Calculated properties

r2SCAN+U+rVV10 gives FeC4O4·2H2O (R-3) an other spins edge below the valence band top of 0.08 eV and an other spins edge above the conduction band bottom of 0.00 eV.